When a surface Ti atom (bonded to 6 Si, and to N of the adsorbate; 0.1 Å below the adsorbate-free surface's top heavy atom) beside adsorbed atomic N on bare C54-TiSi2(001) (coverage 0.64 per nm²) is calculated with PBEsol ΔSCF on r2SCAN+rVV10 geometries (remark: its lab check passed, but had no case like this; the thin slab distorts; the surface is metastable, as it has a lower form; its calibration, in a metal, may not carry over), the Ti 2p3/2 BE (vs. EF, one-point calibration to experiment) is 453.86 eV.

When the point defect Mg_i in m-zirconium dioxide is calculated with hybrid DFT (HSE06) (remark: a lower state may be missing; a charge may not be stable; this method missed its lab check on levels), the ZPL position for hole capture by a center of charge +1 is 4.75 eV, the Franck–Condon relaxation energy on hole trapping by the +1 charge state is 0.93 eV, the average phonon energy for hole capture in charge state +1 is 69 meV, the lower bound on the Huang–Rhys factor S for hole capture in charge state +1 is 13.4, the classical barrier ΔEb for non-radiative hole capture in the +1 charge state is 3.93 eV and the photoluminescence peak energy for radiative recombination of a valence-band hole with the defect in charge state +1 is 3.82 eV.